Simulation summary

GaB5N3P3 (Amm2) / GFN1-xTB (tight binding) / lowest ω_opt(Γ) (< 0 if imaginary): -297.9 cm⁻¹
Ag2InN2I (I-4m2), under biaxial strain of +1% in the (001) plane / PBEsol / volume: 17 Å^3/atom
β-Zn2P2O7 / HSE06@PBE / calculated energy gap: 5.6 eV
AsPN2Cl4 (Cm) / PBE+D3(BJ) / calculated energy gap: 2.9 eV
Cu2ZnHfSe4 (I-4) / MACE-MPA-0 (machine-learned potential) / lowest ω_opt(Γ) (< 0 if imaginary): 44.43 cm⁻¹
CrTiHfN3 (Imm2) / rSCAN / total magnetic moment per atom: 0.4 μB per atom
InWAs3 (R-3c), keeping the LaWAs3 lattice / TPSS / electronic DOS in a window of about ±0.2 eV centered on the Fermi energy: 0.623 states/eV per atom
AgAuPb4 (I422) / PBE / electronic DOS in a window of about ±0.2 eV centered on the Fermi energy: 0.386 states/eV per atom